{"formula": "BaHI", "sg": "P4/nmm", "xc": "r²SCAN+rVV10", "hole mass in the heaviest direction [mₑ]": 1.07, "holes' distance to the next band at their edge [eV]": 1.07, "electrons' least distance to the next band, among the states near their edge [eV]": 1.11, "holes' least distance to the next band, among the states near their edge [eV]": 0.93, "mean mass of the heavier carrier [mₑ]": 0.81, "ratio of the heavier carrier's mean mass to the lighter one's": 1.69}